At the RPBE level, the (310) facet of monoclinic Sc6As2S (space group C2/m) shows an adsorption energy of O by RPBE of -3.49 eV, an adsorption energy of CO by RPBE of -3.38 eV and an adsorption energy of O less that of CO by RPBE of -0.11 eV.
According to RPBE, the (112) facet of tetragonal Cu2PtSc (space group I4/mmm) has an adsorption energy of O by RPBE of -1.11 eV, an adsorption energy of CO by RPBE of -0.80 eV and an adsorption energy of O less that of CO by RPBE of -0.308 eV.
At the RPBE level, the (001) facet of orthorhombic Pd2MgCa2 (space group Immm) shows an adsorption energy of O by RPBE of -0.92 eV, an adsorption energy of C by RPBE of 3.60 eV and an adsorption energy of C less that of O by RPBE of 4.52 eV.
At the RPBE level, the (40-1) facet of monoclinic Sn2Cu2Sr (space group C2/m) shows an adsorption energy of O by RPBE of -0.59 eV, an adsorption energy of CO by RPBE of -0.64 eV and an adsorption energy of O less that of CO by RPBE of 0.05 eV.
At the RPBE level, the (010) facet of orthorhombic Ga4CoSm (space group Cmcm) shows an adsorption energy of O by RPBE of -0.95 eV and an adsorption energy of O less that of CO by RPBE of -0.31 eV.
According to RPBE, the (110) facet of cubic W4TiZr (space group F-43m) has an adsorption energy of O by RPBE of -2.77 eV, an adsorption energy of C by RPBE of -0.17 eV and an adsorption energy of C less that of O by RPBE of 2.61 eV.
According to RPBE, the (11-20) facet of trigonal Pb2GeTeSe2 (space group P3m1) (remark: relaxed again to a volume 10% larger than its try's) has an adsorption energy of O by RPBE of 1.00 eV.
At the RPBE level, the (104) facet of tetragonal Pt3Fe5 (space group P4/mmm) (slab: large) shows an adsorption energy of O by RPBE of -0.772 eV.
According to RPBE, the (10-10) facet of hexagonal SnPd2Sb (space group P-6m2) has an adsorption energy of O by RPBE of 1.31 eV, an adsorption energy of OH by RPBE of 0.07 eV and an adsorption energy of O less that of OH by RPBE of 1.23 eV.
At the RPBE level, tetragonal ZrHf4N5 (space group I4/m) shows an adsorption energy of O by RPBE of -1.247 eV.
According to RPBE, the (111) surface of L12 FePd3 (space group Pm-3m) has an adsorption energy of O by RPBE of 0.819 eV.
According to RPBE, the (310) facet of cubic Al12Si (space group Im-3) has an adsorption energy of O by RPBE of -1.589 eV.